Calculated properties

MS-PBEl run on rhombohedral Mo2CrMn3 (No. 166), -0.5% (0001) biaxial strain finished: calculated E_gap = 0.00 eV